crystal, space group, case, method, remark, result
ordered GeTe₀.₇₅Se₀.₂₅, "R3m, rhombohedral", -, DFT (PBEsol), -, hole eff. mass (directional harmonic avg.) 0.101 m_0; isotropic shear modulus μ (Hill approximation) 28.98 GPa; isotropic Young's modulus in the Voigt–Reuss–Hill (VRH) scheme 70.73 GPa; c11 95.96 GPa; c12 21.01 GPa; c13 27.55 GPa
GaInS₃, "R3̄, rhombohedral", -, DFT (PBEsol), -, hole eff. mass (directional harmonic avg.) 0.617 m_0; isotropic shear modulus μ (Hill approximation) 28.53 GPa; isotropic Young's modulus in the Voigt–Reuss–Hill (VRH) scheme 77.10 GPa; c11 138.7 GPa; c12 77.19 GPa; c13 53.55 GPa
AlInGa2SbAs3, Pm, -, DFT (PBEsol), doubtful: the gap is so narrow that the bands may be inverted, hole eff. mass (directional harmonic avg.) 0.056 m_0
ordered K₂.₅Na₀.₅AuO, "I4/mmm, tetragonal", -, r2SCAN meta-GGA, doubtful, hole eff. mass (directional harmonic avg.) 1.560 m_0
perovskite KMgF₃, -, -, DFT (PBE), doubtful, hole eff. mass (directional harmonic avg.) 2.525 m_0
K4AgAuAs2, C2/m, -, mBJ, doubtful, hole eff. mass (directional harmonic avg.) 2.694 m_0
PAsO4, Pnma, "sheet, 2 layers", rev-vdW-DF2, doubtful, hole eff. mass (directional harmonic avg.) 5.083 m_0
ordered Rb₀.₅K₀.₅Al₀.₇₅Ga₀.₂₅H₄, "C2/m, monoclinic", -, DFT (PBEsol), -, hole eff. mass (directional harmonic avg.) 0.644 m_0
beta-Y2Si2O7, C2/m, -, DFT (PBE), -, hole eff. mass (directional harmonic avg.) 2.580 m_0
SrPbZrTiO6, Pmm2, -, r2SCAN meta-GGA, -, hole eff. mass (directional harmonic avg.) 0.574 m_0
3R-WS2, R3m, "sheet, 3 layers", r2SCAN+D3(BJ), -, hole eff. mass (directional harmonic avg.) 0.748 m_0
monoclinic InSe, C2/m, "sheet, 2 layers", PBE+D3(BJ), doubtful, hole eff. mass (directional harmonic avg.) 4.783 m_0
GaAl3As3Sb, Cm, -, DFT-LDA, -, hole eff. mass (directional harmonic avg.) 0.179 m_0; isotropic shear modulus μ (Hill approximation) 38.51 GPa; isotropic Young's modulus in the Voigt–Reuss–Hill (VRH) scheme 97.55 GPa
ordered In₀.₅Ga₀.₁Al₀.₄P₀.₄As₀.₆, "Pm, monoclinic", -, DFT (PBEsol), -, hole eff. mass (directional harmonic avg.) 0.146 m_0; Ga₃Al₂P₂As₃–In₃Al₂P₂As₃ mixing energy (Cm endmembers as reference) 0.280 meV per atom
CdInAlO₄, "R3m, rhombohedral", -, TPSS, -, hole eff. mass (directional harmonic avg.) 2.815 m_0
YLuAl₂O₆, "R32, rhombohedral", -, r2SCAN meta-GGA, -, hole eff. mass (directional harmonic avg.) 0.931 m_0
Na₉SbP₂, "Immm, orthorhombic", -, DFT (PBEsol), doubtful, hole eff. mass (directional harmonic avg.) 0.198 m_0
Mo2S3Se, P21/m, "sheet, 3 layers", rev-vdW-DF2, -, hole eff. mass (directional harmonic avg.) 0.921 m_0
CaBe₂CS, "P3m1, trigonal", -, DFT (PBEsol), -, hole eff. mass (directional harmonic avg.) 0.493 m_0
Hf₃S₃TeSe₂, "P31m, trigonal", -, optB88-vdW, -, hole eff. mass (directional harmonic avg.) 0.268 m_0
ZrS3, -, sheet, DFT (PBEsol), -, hole eff. mass (directional harmonic avg.) 0.459 m_0; mean in-plane stiffness (2D Young's modulus) 88.31 N/m
MoSeTe, "Cm, monoclinic", -, r2SCAN+rVV10, -, hole eff. mass (directional harmonic avg.) 1.357 m_0
K₃Mg₂CdF₉, "P3̄m1, trigonal", -, r2SCAN meta-GGA, doubtful, hole eff. mass (directional harmonic avg.) 2.526 m_0
ordered W₀.₅Mo₀.₅Te₂, "Pmmn, orthorhombic", -, r2SCAN meta-GGA, doubtful, hole eff. mass (directional harmonic avg.) 0.589 m_0